Computed values

Within r²SCAN, CeGaO3 (space group Pm-3m) is found to have a volume of 11.5 Å³/atom.

MgGe2 (space group P6/mmm) was studied in PET-MAD-S 1.6 (machine-learned potential), where its volume equals 19.0 Å³/atom.

ordered Sn0.1875Ge0.75Si0.0625 (space group R3m) was studied in SevenNet-l3i5 (machine-learned potential), where its volume equals 25.5 Å³/atom.

Al3B4P5As2 (space group Imm2) was studied in PET-OMAD-S (machine-learned potential), where its volume equals 15.6 Å³/atom.